RPBE predicts that a tetragonal ordered W0.2Mo0.8(110) slab [I4/m] (14.8 Å thick film) has a calculated bandgap of 0.00 eV.
r2SCAN meta-GGA gives a rhombohedral CGe4Si3(11-20) slab [R3m] (5.6 Å thick film) a γ_surf of 0.81 J m⁻².